Simulation summary

1. Hf2Fe2Be15 (space group R-3m): r2SCAN shear modulus 129 GPa, Young's modulus 294 GPa
2. Fe3Ni24AlSi4 (space group Pm-3m): r2SCAN shear modulus 107 GPa, Young's modulus 278 GPa
3. Ti3MnFe4Co4AlSi3 (space group R3m): r2SCAN shear modulus 138 GPa, Young's modulus 344 GPa
4. ZnFeCrO4 (space group Imma): r2SCAN+U shear modulus 77 GPa, Young's modulus 203 GPa
5. Fe5CoSn2 (space group Amm2): r2SCAN shear modulus 57 GPa, Young's modulus 147 GPa
6. silicon diphosphate (SiP2O7) (space group P6_3/m): r2SCAN shear modulus 74 GPa, Young's modulus 177 GPa
7. Co2Pd3Be4 (space group I4/mmm): r2SCAN shear modulus 91 GPa, Young's modulus 234 GPa
8. Hf2Ti3Fe8Sb3 (space group Pm-3m): r2SCAN shear modulus 88 GPa, Young's modulus 217 GPa